Crystal & Symmetry & Functional & Excess of the RPA's formation energy over the functional's [eV per atom] \\
\hline
MoN2 & P6_3/mmc, hexagonal & derived from r2SCAN and from the RPA on formation and cohesion (on PBEsol's orbitals) & 0.21 \\
half-Heusler BiPtLa & F-43m, cubic & derived from r2SCAN and from the RPA on formation and cohesion (on PBEsol's orbitals) & 0.09 \\